DFT results

We ran r2SCAN-D4//ωB97X-D3(BJ) on the gas-phase dissociation TiCl3(OSiMe3) → TiCl3 + OSiMe3 (remark: not checked against measurements) and found that its bond dissociation energy at 0 K is 4.93 eV.